First-principles data

Compound & Symmetry & Case & Functional & Remark & Result \\
\hline
NiAs-type scandium monotelluride & P63/mmc, #194 & ε_[11-20] = +1.5%, uniaxial & HSE06 & doubtful & average band velocity magnitude at EF 4.599 10⁵ m/s \\
VPd & P4/nmm & - & PBEsol & doubtful & average band velocity magnitude at EF 2.354 10⁵ m/s; c-axis Drude plasma frequency 3.342 eV \\